Calculated properties

rev-vdW-DF2//r2SCAN+rVV10 gives the reaction Si-H* + Si(nPr)(OMe)3 → Si-Si(nPr)(OMe)2* + MeOH (ligand exchange on a hydrogen-ended surface) on Si(100)-(2×1) with H-Si-Si-H surface dimers (1.18 nm² cell) (remark: not checked against measurements) an activation barrier (from the adsorbed state) of 1.81 eV, a transition-state energy (relative to the separated reactants) of 1.30 eV, a reverse barrier (from the adsorbed products) of 1.11 eV and an overall barrier (largest rise from any state to a later one, desorption included) of 1.81 eV.
HSE06-D3(BJ)//r2SCAN+rVV10 with a CCSD(T) cluster correction gives the etch step (*O)3Si(CF3) + HF(g) → (*O)3SiF + CHF3(g) (HF replacing CF3) on α-cristobalite SiO2(101) at a single-silanol coverage of 4.9 groups/nm² (1.63 nm² cell) (remark: r2SCAN+rVV10 missed its lab check on barriers) an activation barrier (from the adsorbed state) of 2.71 eV, a transition-state energy (relative to the separated reactants) of 2.05 eV and a reverse barrier (from the adsorbed products) of 4.20 eV.
RPBE//r2SCAN+rVV10 predicts that the etch step (*N)2(*NH)SiBr + HF(g) + H2O(g) → (*N)2SiBrF···*NH2 + H2O(g) (HF adding across the Si-N back bond (to *NH), with H2O as the proton's relay) on β-Si3N4(0001) surface with 6.0 NH2 groups and 6.0 NH groups per nm² (1.50 nm² cell) (remark: r2SCAN+rVV10 missed its lab check on barriers) has an activation barrier (from the adsorbed state) of 1.70 eV and a transition-state energy (relative to the separated reactants) of 1.21 eV.
HSE06-D3(BJ)//r2SCAN+rVV10 with a CCSD(T) cluster correction predicts that the reaction SiH3(g) + Cl* → SiH3Cl(g) (abstraction by a radical) at a surface Ge atom next to Ge on Cl-covered Si(001)-2×1 (2.36 nm² cell) (remark: r2SCAN+rVV10 missed its lab check on barriers; a barrierless path may exist) has an activation barrier (from the adsorbed state) of 0.03 eV, a transition-state energy (relative to the separated reactants) of -0.11 eV, a reverse barrier (from the adsorbed products) of 1.27 eV and an overall barrier (largest rise from any state to a later one, desorption included) of 0.30 eV.